Computed values

1. amorphous InGaZnO4 of low density (5.53 g/cm³), O atom (bonded to 2 In and 2 Ga; 3.10 Å from the defect) at an O vacancy holding one H (charge +1; as H on metal; the missing O was bonded to 2 In and 1 Ga; nearest metals In at 2.0 Å, In at 2.2 Å, Ga at 2.9 Å, Ga at 3.1 Å and Zn at 3.2 Å): DFT (r2SCAN) (remark: not checked against measurements; a learned potential made the glass; without the cell's charged background, about 0.2 eV higher per unit of positive charge; with the core hole its sign may differ) initial-state O 1s binding-energy shift (relative to its element's mean in the defect-free film) 0.09 eV, initial-state O 1s binding-energy shift (relative to the same atom without the defect) -0.04 eV